crystal, symmetry, case, theory, remark, E_f [eV]
LaGa2, P6/mmm, "neutral Ga vacancy, 24-atom cell, Ga-rich", r²SCAN+D4, doubtful: it includes the strain energy of another functional's geometry, 2.2
trigonal AlGaNP, "P3m1, No. 156", "neutral point defect V_{P}, 36-atom cell, from the pure elements", DFT-PBE, doubtful: it includes the strain energy of another functional's geometry, 1.4
hexagonal SeTeW, "P-6m2, No. 187", "neutral point defect V_{Te}, 24-atom cell, from the pure elements", PET-OMat-S (machine-learned potential), doubtful: it includes the strain energy of another functional's geometry, 2.1
HfSn3O8, Pmmm, "neutral Sn vacancy (site 3 of 3), 24-atom cell, from the pure elements", SCAN, doubtful: it includes the strain energy of another functional's geometry, 13.1
WSeS, P-3m1, "neutral Se vacancy (site 2 of 2), 36-atom cell, from the pure elements", PBE+D3(BJ), -, 2.8
rhombohedral ordered Ga0.5Al0.5P, "R3m, No. 160", "neutral point defect Ga_{i}, 28-atom cell, from the pure elements", DFT-PBE, -, 3.5
YAgMg, P31m, "neutral Mg vacancy (9-fold site), 27-atom cell, from the pure elements", r²SCAN+D3(BJ)-ATM, doubtful: it includes the strain energy of another functional's geometry, 0.7
hexagonal tin carbide, "P6_3mc, No. 186", "neutral point defect Sn_{C} (site 1 of 3), 36-atom cell, Sn-rich", DFT-PBEsol, -, 3.9
rocksalt zirconium monoarsenide, -, "neutral point defect O_{i}, 32-atom cell, Zr-rich", MACE-MPA-0 (machine-learned potential), -, -2.3
monoclinic ordered ScZnIn0.5Ga0.5O4, "Cm, No. 8", "neutral point defect V_{Sc} (site 1 of 2), 28-atom cell, from the pure elements", DFT-PBEsol, -, 12.0
tetragonal Al2LiRh, "I4/mmm, No. 139", "neutral point defect V_{Rh}, under +2% of biaxial strain in the (001) plane, 32-atom cell, from the pure elements", DFT-r2SCAN, doubtful: it includes the strain energy of another functional's geometry, 3.4
K2TaNbO6, Amm2, "neutral O vacancy (site 4 of 5), 30-atom cell, from the pure elements", MACE-MPA-0+D3(BJ) (machine-learned potential), -, 5.1
tetragonal GeHf5N8, "I-4, No. 82", "neutral point defect H_{i}, 28-atom cell, from the pure elements", DFT-PBE, -, 0.8
monoclinic ordered Ge0.5Si0.5O2, "P2_1, No. 4", "neutral point defect F_{i}, 24-atom cell, from the pure elements", DFT-PBEsol, -, 0.3
rocksalt thallium(I) chloride, -, "neutral point defect V_{Cl}, 32-atom cell, Tl-rich", DFT-PBEsol, -, 1.2
BaPbSSe, R3m, "neutral Pb interstitial, 28-atom cell, from the pure elements", PW91, doubtful: it includes the strain energy of another functional's geometry, 2.3